DFT results

Formula, Symmetry, System, Theory, Remark, Result
the reaction N2H4* → 2 NH2* on Ru(10-15) precovered with 1.8 (EtCp) per nm², -, 1.69 nm² cell, RPBE//rev-vdW-DF2, the clean surface's cell may differ in width, "change in transition-state energy from the clean surface, with both energies relative to the gas 0.56 eV"
ordered AlSb₀.₅As₀.₅, "P-4m2, No. 115", "interstitial Ni atom (Niᵢ), an ordered alloy", r²SCAN+rVV10 with HSE06 band edges, a lower state may be missing, lower limit of the stable charge states 0.00 e
inward migration of hydrogen at the Al/Ru-terminated (110) surface of RuAl, -, "the most weakly bound atom of an adsorbed layer of 10.5 H atoms/nm² (8 per cell), with the others left on the surface, from its most stable site up to 2.15 Å deep to that 2.15 to 4.3 Å deep", r²SCAN+rVV10 on rescaled rev-vdW-DF2 geometries, not checked against measurements; the slab may have a lower magnetic state, overall ΔE‡ (no ZPE correction) 0.12 eV
the reaction CH3CNCH3* → CH3NCCH2* + H* on Al-terminated Ni2Al3(10-11), -, -, harmonic transition-state theory on r²SCAN+rVV10//rev-vdW-DF2, the same calculation in rev-vdW-DF2 missed its lab check on barriers, "log10 of the forward rate coefficient in s⁻¹ at 200 °C 2.0; log10 of the forward rate coefficient in s⁻¹ at 300 °C 3.9; log10 of the forward rate coefficient in s⁻¹ at 400 °C 5.3; log10 of the reverse rate constant in s⁻¹ at 300 °C, per site at unit coverages 1.6"
amorphous Ga-Zn oxide (Ga:Zn = 5:1), -, "O atom (bonded to 2 Ga and 1 Zn; 2.28 Å from the defect) at interstitial H (charge +1; as a hydroxyl; nearest metals Ga at 2.4 Å, Ga at 2.4 Å, Ga at 2.8 Å, Ga at 3.0 Å and Ga at 3.1 Å)", LAK on r²SCAN geometries, such values missed their lab check; a learned potential made the glass, C_Q(¹⁷O) 4.95 MHz
amorphous Ga₂O₃, -, "O atom (of a hydroxyl; neighbours Ga at 1.87 Å (which has 4 O), Ga at 1.98 Å (5 O); H at 0.983 Å; 0.98 Å from the defect) at interstitial H (charge +1; as a hydroxyl; nearest metals Ga at 2.4 Å, Ga at 2.5 Å, Ga at 2.8 Å, Ga at 3.0 Å and Ga at 3.1 Å), 1 eV broadening, energy scale calibrated to ZnO's measured peak", r²SCAN with half a core hole, not checked against measurements; a learned potential made the glass; includes a lasting rearrangement of the glass, "O K-edge absorption cross section at the 1st of 4 peaks 0.63 Mb; cross section at the 2nd of 4 maxima in the O K-edge NEXAFS 1.12 Mb; O K-edge absorption cross section at the 3rd of 4 peaks 1.76 Mb; σ_peak (O K-edge, peak 4 of 4) 0.49 Mb"
Fe interstitial near the SiO₂/Si(001) interface (model 2), -, "1.5 Å into the Si from interface 1, bonded to 4 O at charge +2, bonded to 6 Si at charge -2", hybrid DFT (HSE06), one site in one model; includes a wider rearrangement of the stack; the defect moves or rebonds away from this site; a charge may be bound only by the small cell; its depth differs with its charge, defect level (+2/+1) above EV of silicon 0.15 eV; energy from the +2/+1 defect level up to the conduction band minimum of silicon 0.98 eV; Fermi level above the amorphous SiO₂ VBM at which charge states +2 and +1 have equal formation energy 3.91 eV; (+2/+1) charge transition level below the CBM of amorphous SiO₂ 3.56 eV
interphase-boundary diffusion of Nb along coincidence-matched Ru(0001)/Ti-terminated TiN(111), -, "matched at 16:13 surface cells, rotated by 13.9°, TiN strained by 0.3% and 0.3%", RPBE, the same calculation in r2SCAN missed its lab check; an idealized interface, segregation energy from the energetically most favorable site in bulk ruthenium (negative if exothermic) -0.17 eV